DFT results

tetragonal LaCo2B2 (space group #139), wavelength: 633, thickness: 10 | DFT-r2SCAN | smallest eigenvalue of the plasma frequency tensor: 3.58 eV | reflectivity R(λ = 633 nm): 50 % | plasmonic quality factor −ε1/ε2 at 633 nm: 0.00 | CIE L*: 74 | a* (+ red, − green): 1 | b* component in CIE L*a*b* color space: 7